Formula	Symmetry	System	Theory	Remark	Result
orthorhombic K₂S₃(010) on a cubic MnS(100) substrate	-	-	r²SCAN+rVV10 with HSE06 band edges	-	VBO (K₂S₃ relative to MnS) -0.790 eV; CBO (K₂S₃ relative to MnS) -1.24 eV
δ-NbN(100) on tetragonal Ag₂BaGeS₄(001)	-	-	r²SCAN+rVV10 with HSE06 band edges	this method failed a lab check: a barrier's change between two metals on one substrate	n-type Schottky barrier 0.0122 eV; p-type Schottky barrier 1.61 eV
orthorhombic Cu₃Sn(021) with a hexagonal TaB₂(101̄1) overlayer	-	-	r²SCAN+rVV10	-	ideal work of separation (W_sep) 2.21 J m⁻²; shortest interfacial contact distance 2.09 Å; contact potential difference Φ(TaB₂) − Φ(Cu₃Sn) -0.0288 eV
Ge₂Th₃	P4/mbm, tetragonal	partner: MgO(001), face: (1 0 0)	r2SCAN	-	W_ad on MgO(001) (r2SCAN) 0.54 J m⁻²